First-principles data

Calculations on Rh(CH₃C(O)CHC(CH₂)O)(C₂H₄)₂ adsorbed on the Rh(100) surface with rev-vdW-DF2 (remark: some starts fell apart, so it may be short-lived) yield a shortest Rh_ads–Rh_surf distance of 2.54 angstrom, a shortest C–Rh bond length between adsorbate and surface of 2.12 angstrom, a shortest H–Rh bond length between adsorbate and surface of 1.82 angstrom, a shortest O–Rh bond length between adsorbate and surface of 2.13 angstrom, an adsorbate C–H bond length of 1.18 angstrom and a r_max(Rh–C), adsorbate-internal bonds of 2.19 angstrom.